Simulation summary

WMo4S4Se6 (Cm), sheet, 1 layer
functional: r2SCAN+D3(BJ)
remark: doubtful
E_vac − E_CBM: 4.18 eV

osmium bismuth selenide OsBiSe (P21/c), (010) face, 12.8 Å slab
functional: GGA-PBEsol
E_vac − E_CBM: 4.44 eV

Sr2ZnPAs(100) (P21/m), 21.1 Å slab
functional: r²SCAN
E_vac − E_CBM: 2.28 eV

scandium sulfide Sc2S3 (Fddd), (010) face, 5.1 Å slab
functional: r²SCAN
E_vac − E_CBM: 3.93 eV

zirconium tin selenide ZrSnSe4 (Cmc21), nanosheet, 3-layer-thick film
functional: r2SCAN+D3(BJ)
E_vac − E_CBM: 4.21 eV

LuBiO4 (P2/c), (001) surface, 10.8 Å film
functional: HISS
E_vac − E_CBM: 6.02 eV

UO2Br (Cmcm), nanosheet, 2-layer-thick film
functional: rVV10
E_vac − E_CBM: 5.74 eV

ordered Mg0.5Cd0.25Hg0.25Se(11-20) (P3m1), 6.4 Å slab
functional: DFT-LDA
E_vac − E_CBM: 4.30 eV

ordered Hg0.5Zn0.5S, (110) thin film, about 8 Å thick, orientation given in the ordered crystal's axes, with selenium in place of the outermost sulfur
functional: DFT-LDA
E_vac − E_CBM: 4.36 eV

Pb4SnS2Se3 (Cm), (010) surface, 4.2 Å film
functional: r²SCAN
E_vac − E_CBM: 3.10 eV

beryllium copper iodide BeCu2I4 (I-42m), (101) face, 5.3 Å slab
functional: r2SCAN+D4
E_vac − E_CBM: 2.15 eV

cadmium tin selenide CdSn5Se6 (C2/m), (010) face, 12.5 Å slab
functional: HISS
E_vac − E_CBM: 3.72 eV

Mg8SiSn3 (Pm-3m), (111) surface, 11.5 Å film
functional: r²SCAN
E_vac − E_CBM: 2.85 eV

BiSeBr (P63mc), nanosheet, 3-layer-thick film
functional: MS2
remark: doubtful
E_vac − E_CBM: 5.53 eV

ScAgTe2O8(010) (Cmmm), 10.7 Å slab
functional: r²SCAN
E_vac − E_CBM: 5.73 eV

TiPtSe4 (C2/m), sheet, 3 layers
functional: r2SCAN+D3(BJ)
E_vac − E_CBM: 4.93 eV

Cs2PbF2Cl2(100) (I4/mmm), 12.2 Å slab
functional: r²SCAN
E_vac − E_CBM: 1.29 eV

Tl2MnSiSe4(100) (I-42m), 11.9 Å slab
functional: HSE
remark: not the ground state
E_vac − E_CBM: 4.93 eV

ScInS3 (P21/m), sheet, 2 layers
functional: DFT-LDA
E_vac − E_CBM: 4.75 eV

K2BC3N3 (Fdd2), (010) surface, 6.6 Å film
functional: GGA-PBEsol
E_vac − E_CBM: 1.48 eV

Be2ZnSe3 (Cc), (010) surface, 11.3 Å film
functional: BEEF-vdW
E_vac − E_CBM: 3.27 eV

Tl2HSBr(100) (P21/m), 6.0 Å slab
functional: DFT-LDA
E_vac − E_CBM: 3.03 eV

vanadium chromium gallium selenide V2Cr2GaSe8 (Imm2), (110) face, 10.1 Å slab
functional: HSE
remark: doubtful: this k-mesh is coarse for a metal
E_vac − E_CBM: 4.75 eV

Pb4SnSe4Te(010) (Cm), 8.7 Å slab
functional: GGA-PBEsol
E_vac − E_CBM: 3.81 eV

HfMo2O8 (P-3m1), sheet, 1 layer
functional: LAK
E_vac − E_CBM: 5.24 eV

uranium copper phosphide UCu2P2 (P-3m1), (11-20) face, 3.8 Å slab
functional: HSE
remark: doubtful
E_vac − E_CBM: 3.23 eV

ordered In0.2Ga0.6Al0.2Sb(010) (Cm), 4.4 Å slab
functional: GGA-PBEsol
E_vac − E_CBM: 3.85 eV

LiInSi2O6 (C2/c), (001) surface, 10.1 Å film
functional: r2SCAN+D4
E_vac − E_CBM: 4.01 eV

Li2SiO3(110) (Cmc21), 9.3 Å slab
functional: PBEsol+D3(BJ)
E_vac − E_CBM: 1.34 eV

magnesium cadmium nitride Mg2CdN2 (I4/mmm), (110) face, 4.4 Å slab
functional: r2SCAN+rVV10
E_vac − E_CBM: 3.49 eV

Pb3SnS3Se(11-20) (R3m), 6.3 Å slab
functional: GGA-PBEsol
remark: doubtful: the cell's symmetry or starting geometry may have kept it from a lower structure
E_vac − E_CBM: 3.93 eV

W2Se3Te, sheet
functional: DFT-LDA
remark: doubtful
E_vac − E_CBM: 5.21 eV